| Formula | Space group | Case | Theory | Remark | Result |
|---|---|---|---|---|---|
| diamond-cubic germanium | Fd-3m | N-vacancy complex (V_Ge–N_Ge), at the measured lattice, charge -2, spin 1/2, about Cs symmetry, nucleus: Ge with 4 Ge at 2.45 to 2.49 Å, 4.33 Å from the atom with the most spin, mean of 2 alike | PBEsol on HSE06 geometries | probably depends on the cell's size; sensitive to the k-mesh | Voronoi spin population of the atom 0.031 electrons |
| polar orthorhombic hafnium oxide | Pca2_1 | Zr-Zr pair (Zr_Hf–Zr_Hf), charge -1, spin 1/2, about C1 symmetry, nucleus: Hf with 7 O at 2.05 to 2.21 Å, 3.4 Å from the atom with the most spin | r2SCAN on HSE06 geometries | the electron may be partly the host's own | Voronoi spin population of the atom 0.029 electrons |
| zincblende Si0.5Ge0.5 | - | W interstitial (W_i), an ordered alloy, charge +1, spin 1/2, about C3v symmetry, nucleus: Ge with 4 Si at 2.40 Å, 4.92 Å from the atom with the most spin | PBEsol on HSE06 geometries | sensitive to the k-mesh | Voronoi spin population of the atom 0.036 electrons |
| wurtzite aluminum nitride | - | vacancy-Be pair (V_N–Be_Al), charge -1, spin 1/2, about Cs symmetry, nucleus: Al with 4 N at 1.86 to 1.91 Å, 5.86 Å from the atom with the most spin, mean of 2 alike | r2SCAN on HSE06 geometries | - | Voronoi spin population of the atom 0.009 electrons |
| diamond cubic Si | Fd-3m | Au on Si's site next to interstitial Cr, charge -1, spin 2, about Cs symmetry, nucleus: Si with 4 Si at 2.32 to 2.42 Å and 1 Cr at 2.51 Å, 2.51 Å from the atom with the most spin | HSE | sensitive to the k-mesh | Voronoi spin population of the atom 0.078 electrons; PAW-sphere s spin population of the atom -0.005 electrons; PAW-sphere p spin population of the atom 0.009 electrons; d contribution to the site's PAW-sphere spin magnetisation 0.011 electrons |
| ordered Hf0.5Zr0.5O2 | Pc | Pt-on-Hf substitution (Pt_Hf), polar orthorhombic phase, Hf and Zr in alternate (001) planes, charge -3, spin 1/2, about C1 symmetry, nucleus: Zr with 7 O at 2.02 to 2.33 Å and 1 Pt at 2.77 Å, 2.77 Å from the atom with the most spin | HSE | this charge is never the stable one | Voronoi spin population of the atom 0.010 electrons; PAW-sphere s spin population of the atom 0.001 electrons; d contribution to the site's PAW-sphere spin magnetisation 0.006 electrons |
| bixbyite indium oxide | - | Sn-N pair (Sn_In–N_O), charge +1, spin 1/2, on the In site with 6 O at a mean 2.18 Å, about C1 symmetry, nucleus: Sn with 5 O at 2.07 to 2.11 Å and 1 N at 2.12 Å, part of the defect, 2.12 Å from the atom with the most spin | HSE | - | Voronoi spin population of the atom -0.006 electrons; PAW-sphere s spin population of the atom -0.007 electrons; PAW-sphere p spin population of the atom -0.008 electrons; d contribution to the site's PAW-sphere spin magnetisation 0.001 electrons; f-projected spin magnetization within the atom's PAW sphere 0.003 electrons |
| HfSiO4 (hafnium silicate) | I4_1/amd | F-Al pair (F_O–Al_Si), charge +1, spin 1/2, about C1 symmetry, nucleus: Hf with 8 O at 2.05 to 2.29 Å, 2.2 Å from the atom with the most spin | DD-PBE0 on HSE06 geometries | - | Voronoi spin population of the atom -0.010 electrons |
| cubic diamond (carbon) | - | S-N pair (S_C–N_C), charge 0, spin 1/2, about Cs symmetry, nucleus: C with 4 C at 1.53 to 1.58 Å, 2.95 Å from the atom with the most spin, mean of 2 alike | r2SCAN on HSE06 geometries | this charge is never the stable one | Voronoi spin population of the atom 0.012 electrons |
| α-quartz silica | P3_221 | Cu-Ga pair (Cu_i–Ga_Si), charge +1, spin 1/2, about C1 symmetry, nucleus: Si with 4 O at 1.59 to 1.64 Å, 2.82 Å from the atom with the most spin | PBEsol on HSE06 geometries | - | Voronoi spin population of the atom 0.002 electrons |
| sinoite (disilicon dinitride oxide) | - | P-F pair (P_Si–F_O), charge -1, spin 1/2, about C1 symmetry, nucleus: P with 3 N at 1.74 to 2.13 Å and 1 Si at 2.49 Å, part of the defect and with the most spin | r2SCAN on HSE06 geometries | this charge is never the stable one | Voronoi spin population of the atom 0.431 electrons |
| zincblende indium phosphide | F-43m | vacancy-Mg pair (V_P–Mg_In), charge +1, spin 1/2, about C3v symmetry, nucleus: P with 4 In at 2.55 to 2.56 Å, 6.29 Å from the atom with the most spin, mean of 3 alike | r2SCAN on HSE06 geometries | this charge is never the stable one | Voronoi spin population of the atom 0.009 electrons |